First-principles data

interstitial H near the interface of pseudomorphic Al0.25Ga0.75N on GaN(0001), 5.3 Å into the GaN from interface 1, the Ga face, (0001), of GaN against Al0.25Ga0.75N, bonded to 1 N at charge +1, bonded to 3 Ga at charge -1 | HISS (remark: one site in one model; shallow levels aren't counted) | stable charge with the Fermi level at the VBM of GaN 1 e | stable charge with the Fermi level at the CBM of GaN -1 e
indium gallium oxide (amorphous, 1 In per 1 Ga), O atom (bonded to 2 In and 2 Ga; to 1 In and 2 Ga without the defect; 3.51 Å from the defect) at an O vacancy holding two H (charge +2; as one H on metal and a hydroxyl; the missing O was bonded to 1 In and 2 Ga; nearest metals Ga at 1.8 Å, Ga at 1.9 Å, In at 2.4 Å, Ga at 3.4 Å and In at 3.8 Å) | r2SCAN meta-GGA (remark: not checked against measurements; a learned potential made the glass; without the cell's charged background, about 0.2 eV higher per unit of positive charge; with the core hole its sign may differ) | initial-state O 1s binding-energy shift (relative to its element's mean in the defect-free film) 0.53 eV | initial-state O 1s binding-energy shift (relative to the same atom without the defect) 0.51 eV
the reaction Co(CH3)Cl* → CoCl* + CH3* on Co(0001) | r²SCAN+rVV10//rev-vdW-DF2 (remark: the same calculation in rev-vdW-DF2 missed its lab check) | activation barrier from the adsorbed reactant 0.35 eV
pristine Ru(0001), reaction HfCp(OMe)3 → Hf(C5H5)(OMe)2* + OMe* (HfCp(OMe)3 = (cyclopentadienyl)trimethoxohafnium) at a full inhibitor layer of (dimethylamino)trimethylsilane (bound by SiMe3(NMe2) → SiC5H14N* + ½ H2; 1.9 per nm²), 1.57 nm² cell | rev-vdW-DF2//r²SCAN+rVV10 (remark: not checked against measurements; the inhibitors move aside, over an unknown barrier) | reaction energy (from the separated reactants to the adsorbed products) -0.04 eV